Calculated properties

Q: What does DFT (LDA) give for PbSr₂O₄ (No. 139)?
A: The mean electron effective mass is 0.38 electron masses.

Task: estimate the DFT (PBEsol) result for In₂Ni (No. 225) (lattice fixed to that of PdIn₂).
Answer: density of states within about 0.2 eV of the Fermi level 0.495 states/eV per atom, mean Fermi velocity 8.876 10⁵ m/s and largest spin moment on one atom 0.000 μB